DFT results

crystal & space group & functional & remark & E_form [eV atom⁻¹] \\
\hline
InAlS2 & I4/mcm & HSE06 & - & -1.0 \\
BaZrN2 & R-3m & r2SCAN+rVV10 & doubtful: it includes the strain energy of another functional's geometry & -1.5 \\
TiCr5 & C2/m & PBEsol & - & 0.0 \\
Cu2HgPbS2Te2 & Fmm2 & HSE06 & - & -0.2 \\
AlB4N5 & R3m & PET-OMAD-S (machine-learned potential) & - & -1.2 \\
CaYPd4In2 & P-6m2 & HSE06 & doubtful: it includes the strain energy of another functional's geometry & -0.9 \\
GdY3Ir6Ga2 & R3m & r²SCAN & - & -0.9 \\
CdMn2NAs & Cmcm & SevenNet-l3i5 (machine-learned potential) & doubtful: it relaxed to a cell whose proportions differ from the given one's by over 8% & 0.0 \\
Cd4ZnS4Se & R3m & PET-OMat-S (machine-learned potential) & - & -0.7 \\
InGa2Sb3 & C222 & AM05 & doubtful: it includes the strain energy of another functional's geometry & -0.1 \\
BaCuInSn & R3m & PET-OMat-S (machine-learned potential) & - & -0.3 \\
InAl3As3Bi & P3m1 & r²SCAN & - & -0.4 \\
Mg4SSe2Te & R3m & r²SCAN & - & -1.4 \\
In5Ga2Sb3As4 & R3m & r²SCAN & - & -0.3 \\
CdGa2Se3Te & P1 & PET-OMat-S (machine-learned potential) & - & -0.6 \\
Sc4Se3SCl4 & Fmm2 & r2SCAN+D3(BJ) & - & -2.3 \\